CsLiUF$_8$ (I$\bar{4}$); r2SCAN; V/N: 17.8 A^3/atom